DFT results

HSE06 run on HfSiO4 [I41/amd], La on Hf's site, charge +1, spin 1, about C1 symmetry, nucleus: O with 1 Si at 1.65 Å and 2 Hf at 2.16 to 2.29 Å, 2.26 Å from the atom with the most spin (remark: the defect's images may have set the spin's place) finished: a_iso(¹⁷O) = -26.1 MHz, ¹⁷O dipolar hyperfine coupling T (A∥ = a_iso + 2T) = -26.2 MHz, ¹⁷O quadrupole coupling constant = 3.84 MHz, asymmetry of the EFG tensor = 0.78, site spin magnetisation (Voronoi-cell integration) = 0.311 electrons, PAW-sphere s spin population of the atom = 0.009 electrons
r2SCAN on HSE06 geometries run on monoclinic ZrO2 [P2_1/c, #14], Mn atom occupying a Zr lattice site, charge +1, spin 2, about C1 symmetry, nucleus: O with 1 Mn at 1.87 Å and 2 Zr at 2.10 Å, 1.87 Å from the atom with the most spin (remark: in a test radical the isotropic part was over 25% off the all-electron value) finished: a_iso(¹⁷O) = -1.35 MHz, ¹⁷O dipolar hyperfine coupling T (A∥ = a_iso + 2T) = 3.28 MHz
HSE06 run on β-Ga2O3, Li atom occupying a Ga lattice site neighboring a Fe atom occupying a Ga lattice site, charge -1, spin 2, on the Ga site with 4 O at a mean 1.84 Å and the Ga site with 6 O at a mean 2.00 Å, about C1 symmetry, nucleus: O with 2 Ga at 1.84 to 1.85 Å and 1 Fe at 1.93 Å, 1.93 Å from the atom with the most spin finished: a_iso(¹⁷O) = -15.2 MHz, ¹⁷O dipolar hyperfine coupling T (A∥ = a_iso + 2T) = 1.69 MHz, ¹⁷O quadrupole coupling constant = 6.61 MHz, asymmetry of the EFG tensor = 0.19, site spin magnetisation (Voronoi-cell integration) = 0.073 electrons, PAW-sphere s spin population of the atom = 0.007 electrons
r2SCAN on HSE06 geometries run on ordered Hf0.5Zr0.5O2 [Pc, #7], Sc atom occupying a Hf lattice site neighboring a C atom occupying an O lattice site, polar orthorhombic phase, Hf and Zr in alternate (001) planes, charge 0, spin 1/2, on the O site with 2 Hf and 1 Zr at a mean 2.11 Å, about C1 symmetry, nucleus: O with 2 Zr at 2.12 to 2.25 Å, 1 Sc at 2.14 Å and 1 Hf at 2.21 Å, 2.75 Å from the atom with the most spin (remark: this charge is never the stable one; in a test radical the isotropic part was over 25% off the all-electron value) finished: a_iso(¹⁷O) = -16.5 MHz, ¹⁷O dipolar hyperfine coupling T (A∥ = a_iso + 2T) = -5.11 MHz
HSE06 run on α-quartz SiO2 [P3221], Al on Si's site next to Zr on Si's site, charge 0, spin 1/2, about C1 symmetry, nucleus: O with 1 Al at 1.80 Å and 1 Zr at 2.03 Å, with the most spin (remark: HSE06, which gave the structure, may spread the hole too far) finished: a_iso(¹⁷O) = -43.2 MHz, ¹⁷O dipolar hyperfine coupling T (A∥ = a_iso + 2T) = -106 MHz, ¹⁷O quadrupole coupling constant = -12.6 MHz, asymmetry of the EFG tensor = 0.14, site spin magnetisation (Voronoi-cell integration) = 0.714 electrons, PAW-sphere s spin population of the atom = 0.010 electrons
PBEsol on HSE06 geometries run on corundum (Al2O3), Ni atom occupying an Al lattice site, charge -2, spin 1/2, about C1 symmetry, nucleus: O with 3 Al at 1.77 to 1.87 Å, 2.37 Å from the atom with the most spin finished: a_iso(¹⁷O) = -1.53 MHz, ¹⁷O dipolar hyperfine coupling T (A∥ = a_iso + 2T) = -1.87 MHz, ¹⁷O quadrupole coupling constant = 2.76 MHz, site spin magnetisation (Voronoi-cell integration) = 0.006 electrons
DD-PBE0 on HSE06 geometries run on A-La2O3, interstitial H neighboring a N atom occupying an O lattice site, charge -1, spin 1/2, on the O site with 6 La at a mean 2.73 Å, about C3v symmetry, nucleus: O with 4 La at 2.30 to 2.42 Å and 1 H at 2.64 Å, 2.64 Å from the atom with the most spin, mean of 3 alike (remark: this charge is never the stable one) finished: a_iso(¹⁷O) = -2.81 MHz, ¹⁷O dipolar hyperfine coupling T (A∥ = a_iso + 2T) = -3.94 MHz, ¹⁷O quadrupole coupling constant = 1.04 MHz, site spin magnetisation (Voronoi-cell integration) = 0.047 electrons
PBEsol on HSE06 geometries run on wurtzite ZnO, Cu atom occupying a Zn lattice site neighboring an Al atom occupying a Zn lattice site, charge +1, spin 1/2, about Cs symmetry, nucleus: O with 1 Cu at 1.93 Å and 3 Zn at 1.97 to 1.99 Å, 1.93 Å from the atom with the most spin, mean of 2 alike finished: a_iso(¹⁷O) = -10.8 MHz, ¹⁷O dipolar hyperfine coupling T (A∥ = a_iso + 2T) = -14.2 MHz, ¹⁷O quadrupole coupling constant = -1.43 MHz, site spin magnetisation (Voronoi-cell integration) = 0.085 electrons
HSE06 run on ZrSiO4 [I41/amd], Al on Si's site next to P on Si's site, charge +1, spin 1/2, about Cs symmetry, nucleus: O with 1 Al at 1.81 Å and 2 Zr at 2.23 to 2.34 Å, with the most spin finished: a_iso(¹⁷O) = -47.4 MHz, ¹⁷O dipolar hyperfine coupling T (A∥ = a_iso + 2T) = -126 MHz, ¹⁷O quadrupole coupling constant = -14.6 MHz, asymmetry of the EFG tensor = 0.17, site spin magnetisation (Voronoi-cell integration) = 0.853 electrons, PAW-sphere s spin population of the atom = 0.012 electrons
r2SCAN on HSE06 geometries run on bixbyite In2O3, interstitial N, charge +2, spin 1/2, about C1 symmetry, nucleus: O with 1 N at 1.34 Å and 2 In at 2.27 to 2.32 Å, 1.34 Å from the atom with the most spin (remark: in a test radical the isotropic part was over 25% off the all-electron value) finished: a_iso(¹⁷O) = -26.1 MHz, ¹⁷O dipolar hyperfine coupling T (A∥ = a_iso + 2T) = -27.6 MHz
r2SCAN on HSE06 geometries run on monoclinic HfO2, missing O atom neighboring a Sr atom occupying a Hf lattice site, charge +1, spin 1/2, on the O site with 3 Hf at a mean 2.08 Å, about C1 symmetry, nucleus: O with 2 Hf at 2.06 to 2.21 Å and 1 Sr at 2.34 Å, with the most spin (remark: this charge is never the stable one; in a test radical the isotropic part was over 25% off the all-electron value) finished: a_iso(¹⁷O) = -86.7 MHz, ¹⁷O dipolar hyperfine coupling T (A∥ = a_iso + 2T) = -96.0 MHz
r2SCAN on HSE06 geometries run on rock-salt MgO, missing Mg atom neighboring a F atom occupying an O lattice site, charge +1, spin 1, about Cs symmetry, nucleus: O with 6 Mg at 2.06 to 2.14 Å, 2.94 Å from the atom with the most spin, mean of 3 alike (remark: HSE06, which gave the structure, may spread the hole too far; in a test radical the isotropic part was over 25% off the all-electron value) finished: a_iso(¹⁷O) = -1.95 MHz, ¹⁷O dipolar hyperfine coupling T (A∥ = a_iso + 2T) = -3.09 MHz